Simulation summary

| Crystal | Space group | Theory | Voigt–Reuss–Hill shear modulus [GPa] | VRH Young's modulus [GPa] | Elastic stiffness constant C11 [GPa] | Elastic stiffness constant C12 [GPa] | Elastic stiffness constant C13 [GPa] | Elastic stiffness constant C33 [GPa] |
|---|---|---|---|---|---|---|---|---|
| Li2ReCl6 | R-3, no. 148 | MACE-MPA-0+D3(BJ) (machine-learned potential) | 7.67 | 19.92 | 49.59 | 15.46 | 4.03 | 20.30 |